DFT results

[DD-PBE0 on HSE06 geometries] monoclinic HfO2 [No. 14], Te incorporated on the O sublattice, charge -1, spin 1/2, on the O site with 3 Hf at a mean 2.08 Å, about C1 symmetry, nucleus: O with 3 Hf at 2.05 to 2.24 Å, 2.24 Å from the atom with the most spin: ¹⁷O hyperfine coupling (Axx + Ayy + Azz)/3 = -2.21 MHz, ¹⁷O anisotropic HFCC A_aniso (A∥ = A_iso + 2A_aniso) = -2.23 MHz, ¹⁷O quadrupole coupling constant = 1.95 MHz, net spin within the atom's Voronoi cell = 0.046 electrons
[PBEsol on HSE06 geometries] corundum (Al2O3), Ge–Hf complex (Ge_{Al}–Hf_{Al}), charge -1, spin 1/2, about C3 symmetry, nucleus: O with 4 Al at 1.86 to 1.98 Å, 3.02 Å from the atom with the most spin, mean of 3 alike: ¹⁷O hyperfine coupling (Axx + Ayy + Azz)/3 = -23.2 MHz, ¹⁷O anisotropic HFCC A_aniso (A∥ = A_iso + 2A_aniso) = -2.39 MHz, ¹⁷O quadrupole coupling constant = 2.11 MHz, net spin within the atom's Voronoi cell = 0.030 electrons